First-principles data

## Y2S3 [Fddd]
PBE0 results
computed minimum vertical band gap: 3.508 eV
median optical transition energy: 7.631 eV
observed: Y2S3 (monoclinic, P21/m): band gap = 2.58 eV

## L21 TiFe2Ga
r²SCAN+SOC results
remark: doubtful
density of states within about 0.2 eV of the Fermi energy: 1.147 states/eV per atom
maximum local spin moment: 2.502 μB
maximum absolute site-resolved orbital moment m_orb: 0.083 μB

## TiCo2PtSi5 [P3m1, no. 156]
r2SCAN results
ΔH_f: -0.53 eV/atom

## Hf3S [P6322]
r2SCAN results
bulk modulus: 132 GPa

## ScOI [C2/m, no. 12], -3% biaxial strain in the (100) plane
HSE06+D3 results
remark: doubtful: two programs disagree under rVV10
strain-induced change in total energy: 21.85 meV/atom

## Co2Ag3Al2 [C2/m, no. 12], -2.4% biaxial strain in the (001) plane
PBEsol results
density of states within about 0.2 eV of the Fermi energy: 0.671 states/eV per atom
strain-induced change in total energy: 6.061 meV/atom
average in-plane stress (tensile positive): -3.012 GPa

## Ba4PtLi [C2/m, no. 12]
BEEF-vdW results
computed bandgap energy: 0.00 eV

## C12H12N2Te2 [P-1, no. 2], +1.2% uniaxial strain along [001]
r²SCAN+D3(BJ) results
hole effective mass m_h* harmonically averaged over directions: 1.334 m_e